DFT results

TiGe2O6 in #5 by r2SCAN+rVV10 (remark: doubtful: it includes the strain energy of another functional's geometry) -> E_mix (ref. GeO2 and TiO2, both P3221) -0.042 meV/atom